First-principles data

crystal & symmetry & method & elastic Debye temperature [K] \\
\hline
Cs2NbSbW2O12 & C2/m & PET-MAD-S 1.6+D3(BJ) (machine-learned potential) & 488.0 \\
Co3 Fe3 Ni3 Pd2 Pt1 & Pm & EAM (force field) & 320.1 \\
RbK2AuO & P4/mmm & MACE-MPA-0 (machine-learned potential) & 168.9 \\
Cd3 S2 Te2 Zn1 & Cmm2 & Stillinger-Weber (force field) & 249.0 \\
zinc cadmium oxide (ZnCd₃O₄) & Pm3̄m & GGA-PBEsol & 369.1 \\
Ge1 O4 Zr1 & P4/nbm & SevenNet-0 (machine-learned potential) & 525.4 \\
In6SbAs4P & Cm & GGA-PBEsol & 230.9 \\
Cs2 O6 Rb2 Se1 W1 & P3 & PET-OMat-S+D3(BJ) (machine-learned potential) & 141.0 \\
Al2 As1 Ga2 P3 & Amm2 & PET-OMat-S (machine-learned potential) & 429.0 \\
beryllium palladium fluoride (BePdF₆) & R3̄ & GGA-PBE & 455.7 \\
Ba4 Cl3 I5 & Pm & PET-OMAD-S (machine-learned potential) & 143.8 \\
lithium mercury iodide (Li₂HgI₄) & P4̄2m & PBE+D3(BJ) & 112.2 \\
potassium rubidium tin oxide (KRbSn₂O₃) & R3̄m & LDA & 275.8 \\
indium scandium aluminum oxide (In₂ScAlO₆) & R3 & GGA-PBEsol & 540.4 \\
tantalum iron cobalt sulfide (Ta₉FeCoS₆) & P6̄ & SevenNet-l3i5 (machine-learned potential) & 205.9 \\
Ge1 Si3 & C2/m & GGA-PBEsol & 519.7 \\